Simulation summary

| crystal | space group | system | functional | remark | result |
|---|---|---|---|---|---|
| wet-chemical oxidation of the Si-H bond in a SiH2(SiH3)-H cluster representing silicon by aqueous HO2⁻ | - | stepwise oxidation mechanism, 3 additional explicit waters, etchant concentration 1 mol/L | ωB97M-V/SMD//B3LYP-D4 | this method missed its lab check | Gibbs free energy of association of the separated reactants into the reactant complex at 25 °C 25.6 kJ/mol; Gibbs free energy of the first transition state (Si-O bond formation) relative to the separated reactants at 25 °C 29.3 kJ/mol; ΔG(separated reactants → intermediate adduct) at 25 °C 20.0 kJ/mol; G_rel of TS2 (H–O formation + Si–H scission + O–O scission + H transfer, 25 °C, zero at isolated reactants) 84.6 kJ/mol; relative free energy of the product complex (PC) at 25 °C, with the sum of the isolated reactants set to zero -415.6 kJ/mol |
| zinc-blende Si0.5Ge0.5 | F-43m | substitutional Ta on the Si site (Ta_Si), ordered alloy, ground-state structure in each charge state | DD-r²SCAN | not checked against measurements | V_rel (q = -1, E_F = VBM) 11.2 Å3; trace of the relaxation volume tensor for q = -1, E_F at the CBM 13.8 Å3; dΔE_f/dε for (001) in-plane biaxial strain (positive in tension), q = -1, ε_F = 0 at the VBM -79 meV/%; slope of defect formation energy vs. tensile strain, uniaxial stress along [110], charge -1, Fermi level at the valence band edge -38 meV/% |
| a Si dangling bond (backed by three O) near the interface of SiO2 on the polar faces of 4H-SiC | - | 4.6 Å into the amorphous SiO2 from interface 1, the Si face, (0001), of 4H-SiC against SiO2, total charge 0, reaction: Si• + HF → Si-F + H | HISS | one path at one site in one model; the released atom ends up bonded, not free; an end point may not be fully relaxed; more than one step, with one saddle converged; not checked against measurements | saddle-point energy relative to the neutral dangling bond and HF at infinite separation 0.91 eV |
| gaseous SbI | - | name: antimony monoiodide | ωB97M-V without VV10//ωB97X-D3(BJ) | - | electric dipole moment 1.45 D |
| bare Cu(111) | - | C atom (in CH3In; bonded to 3 H and In) of reacted InMe3 (split into CH3In (on Cu) and 2 × CH3 (on Cu)), coverage 1.14 per nm² | RPBE ΔSCF on r²SCAN+rVV10 geometries | not checked against measurements; other products may be lower; the hole is probably overscreened in this small cell; a charge-transfer final state, so the main line may lie higher | ΔBE(C 1s) vs. C bonded to 3 H and In in InMe3(g) (adsorbate-free surface work function added) -0.71 eV |
| aqueous equilibrium [ZnF3(H2O)2]⁻ + F⁻ ⇌ [ZnF4]²⁻ + 2 H2O | - | - | ωB97M-V/SMD//B3LYP-D4 with no outer waters | this method missed its lab check; the method's mean absolute error on like measurements is 8.1 log units | log stability constant (log₁₀ K) at 25 °C 11.3; standard Gibbs free energy change for the reaction at 25 °C -64.6 kJ/mol |
| gaseous Ni(EtCp)(OH) | - | name: (ethylcyclopentadienyl)(hydroxo)nickel | PBE0-D3(BJ)//ωB97X-D3(BJ) | not checked against measurements; the double hybrid and the other functionals disagree | vertical EA 0.53 eV; EA_ad 0.95 eV; vertical electron detachment energy of the anion 1.51 eV |
| H atom transfer from adsorbed CH2N to the Si-terminated Mo3Si(110) surface, leaving HCN* | - | - | optB88-vdW//rev-vdW-DF2 | the same calculation in rev-vdW-DF2 missed its lab check | barrier height from the adsorbed reactant to the transition state 1.25 eV |